1. tungsten titanium carbide WTiC2 (space group P-6m2): DFT (LDA) D(E) averaged from about 0.4 eV below to about 0.4 eV above EF 0.395 states/eV per atom
2. Si4GeSn3 (space group Pmm2): SCAN D(E) averaged from about 0.4 eV below to about 0.4 eV above EF 0.056 states/eV per atom
3. ordered W0.5Mo0.5Ge0.5Si1.5 (space group P4mm): DFT-PBEsol D(E) averaged from about 0.4 eV below to about 0.4 eV above EF 0.164 states/eV per atom
4. Cr2SiTe6 (space group P-3m1): vdW-DF-cx D(E) averaged from about 0.4 eV below to about 0.4 eV above EF 0.498 states/eV per atom, spin polarisation near the Fermi level 36.13 %, largest single-site spin moment (m_max) 2.941 Bohr magnetons
5. WC-type NNb: DFT-r2SCAN D(E) averaged from about 0.4 eV below to about 0.4 eV above EF 0.103 states/eV per atom
6. C3GeSi4 (space group P-43m), neutral Vac_C, calculated in a cell of 32 atoms: DFT-PBE D(E) averaged from about 0.4 eV below to about 0.4 eV above EF 0.046 states/eV per atom
7. In3GaGeTe5 (space group C2), As substituting for Te (site 5 of 5), 1 in 15: DFT-r2SCAN D(E) averaged from about 0.4 eV below to about 0.4 eV above EF 0.367 states/eV per atom
8. B11 AgTi, Hf_Ti, with 6.25% hafnium: DFT-PBEsol D(E) averaged from about 0.4 eV below to about 0.4 eV above EF 0.556 states/eV per atom
9. face-centered cubic Ir, neutral Vac_Ir, calculated in a cell of 36 atoms: DFT-r2SCAN D(E) averaged from about 0.4 eV below to about 0.4 eV above EF 0.954 states/eV per atom
10. TaMnRuAl (space group F-43m): DFT (LDA) (remark: doubtful) D(E) averaged from about 0.4 eV below to about 0.4 eV above EF 0.811 states/eV per atom, spin polarisation near the Fermi level -43.54 %
11. tantalum palladium selenide Ta2PdSe6, Cl_Se (site 3 of 3) in a sheet, with 8.33% chlorine: DFT-PBEsol (remark: doubtful) D(E) averaged from about 0.4 eV below to about 0.4 eV above EF 0.211 states/eV per atom
12. Al3Sn intermetallic (space group I4/mmm), neutral Vac_Sn, calculated in a cell of 32 atoms: DFT-PBEsol D(E) averaged from about 0.4 eV below to about 0.4 eV above EF 0.450 states/eV per atom
13. PtSe2Te2V (space group Pm): DFT-PBE D(E) averaged from about 0.4 eV below to about 0.4 eV above EF 0.478 states/eV per atom, spin polarisation near the Fermi level 48.01 %, largest single-site spin moment (m_max) 1.254 Bohr magnetons
14. RuAu4 (space group R-3m), Pt substituting for Ru, under +1.5% of biaxial strain in the (0001) plane ({111} on the underlying cubic axes), 14.3% Pt: DFT-r2SCAN D(E) averaged from about 0.4 eV below to about 0.4 eV above EF 0.477 states/eV per atom, spin polarisation near the Fermi level -16.86 %, total spin magnetic moment of the cell 9.852 Bohr magnetons, largest single-site spin moment (m_max) 1.467 Bohr magnetons
15. CGe2Si3 (space group Cm), neutral Vac_C, calculated in a cell of 30 atoms: DFT-PBE D(E) averaged from about 0.4 eV below to about 0.4 eV above EF 0.166 states/eV per atom
16. Ru2CoCuAl8 intermetallic (space group P4/mmm), neutral Cu_Al, calculated in a cell of 24 atoms: DFT-PBE D(E) averaged from about 0.4 eV below to about 0.4 eV above EF 0.388 states/eV per atom